First-principles data

When H bound to the Si vacancy in hexagonal titanium silicon carbide (space group P63/mmc) is calculated with PBEsol on rescaled r²SCAN geometries (remark: not checked against measurements), the log₁₀(N_vac/N_host) for a trapped H fraction of 0.5 at T = 100 °C is -13.9, the log₁₀(N_vac/N_host) for a trapped H fraction of 0.5 at T = 400 °C is -7.8 and the log₁₀(N_vac/N_host) for a trapped H fraction of 0.5 at T = 800 °C is -4.9.
We ran DFT (r2SCAN) on H bound to the Hf vacancy in hexagonal hafnium diboride (space group P6/mmm) (remark: not checked against measurements) and found that its log₁₀(N_vac/N_host) for a trapped H fraction of 0.5 at T = 100 °C is -18.2, its log₁₀(N_vac/N_host) for a trapped H fraction of 0.5 at T = 400 °C is -10.5 and its log₁₀(N_vac/N_host) for a trapped H fraction of 0.5 at T = 800 °C is -7.0.